## LiCl (P63/mmc), (11-20) surface, 10.6 Å film
DFT-PBEsol results
surface formation energy: 0.3 J m-2

## La2YGaN (P4/mmm), point defect V_La (q = 0), 30 atoms/cell
DFT-r2SCAN results
average nearest-neighbor outward relaxation at the defect site: 0.063 angstrom
largest displacement of a host atom: 0.438 angstrom

## Al3PAs2 (Cmc21)
DFT-PBEsol results
reciprocal of the direction-averaged inverse hole effective mass: 0.343 m₀
polycrystalline shear modulus in the Voigt-Reuss-Hill approximation: 39.75 GPa
Young's modulus E in the Hill approximation: 101.8 GPa
Hill-averaged Poisson ratio: 0.280
estimated Vickers hardness (empirical correlation): 6.002 GPa

## InAlBP3 (Pmn21), (100) surface, 11.1 Å film
DFT-r2SCAN results
surface formation energy: 0.6 J m-2

## Al2TaNbO8 (Cm), point defect V_O (q = 0) (site 7 of 8), 36 atoms/cell
DFT-HSE06 results
average nearest-neighbor outward relaxation at the defect site: 0.010 angstrom
largest displacement of a host atom: 0.058 angstrom

## CoPd2PtSe6 (R-3)
DFT-HSE06 results
K0: 69 GPa

## ZrPt2S2Se4 (Cm), ultrathin sheet, layer count 1
DFT (LDA) results
remark: doubtful
ionization energy: 5.8 eV

## Mg2AgInSe4 (Cm), point defect Cu_Ag, 1 out of 4
PET-MAD-S 1.6+D3(BJ) (machine-learned potential) results
substitution energy: -0.1 eV